First-principles data

Cu3Al in P63/mmc by r2SCAN -> atomic volume 12.1 Å³/atom